Q: What does r²SCAN give for the (20-21) surface of manganese iron germanide (MnFe6Ge2) in P-3m1?
A: The surface energy is 2.01 J/m^2.

Q: What does the Bethe-Salpeter equation (on r²SCAN's bands, from G0W0's gap) give for In2P2O7 in P21/c?
A: The calculated lowest dipole-allowed excitonic transition energy (using the G_0W_0 gap) is 5.61 eV.

Task: estimate the r²SCAN, with independent particles result for barium iridium silicide (BaIrSi3) in I4mm.
Answer: optical constant k of the film at 193 nm 2.22, film refractive index at 193 nm 1.65 and film thickness required to reach an optical density of 3 at 193 nm 49 nm

Task: estimate the PBEsol result for aluminum hafnium nitride (AlHf6N4) in R-3m.
Answer: modulus of elasticity in shear 118 GPa and Young's modulus 296 GPa